Compound, Space group, Theory, Remark, Magnetic moment [μB per atom]
TaNi6In, "P4/mmm, #123", r2SCAN+rVV10, -, 0.00
beta-FeSi2, -, r2SCAN, -, 0.00
MgAg2Cd, Fm-3m, r2SCAN, -, 0.00
Mg2SbN, "P6_3/mmc, #194", r2SCAN+rVV10, -, 0.00
Fe5Si, "P-3m1, #164", r2SCAN, -, 2.08
ScCrC2, "Pmmn, #59", r2SCAN, the magnetic order is undecided, 0.28
Sn5S4Cl2, "Pma2, #28", r2SCAN+rVV10, -, 0.00
In2BiSe, I41/amd, r2SCAN+rVV10, -, 0.00